Calculated properties

the cleavage of the SiH(OH)-Si backbond by OH⁻ in water on an edge of the H-capped Si10 cage model of Si(100) (3 further explicit waters, etchant at 1 mol/L, associative path) was studied in ωB97M-V/C-PCM//B3LYP-D4 (remark: this method missed its lab check), where its Gibbs free energy of the reactant complex relative to the separated reactants at 25 °C equals -21.1 kJ/mol, its Gibbs energy of activation for TS1 measured from the separated reactants (Si-O formation and H transfer, 25 °C) equals 35.4 kJ/mol, its G(first intermediate, adduct) − G(separated reactants) at 25 °C equals -4.1 kJ/mol, its ΔG‡ of TS2 (Si–Si scission, 25 °C) measured from the separated reactants equals 15.3 kJ/mol, its G(INT2) − G(separated reactants) at 25 °C (bond broken, new group on the center) equals -32.6 kJ/mol and its TS3 free energy referenced to the free reactants (H transfer, 25 °C) equals -13.8 kJ/mol.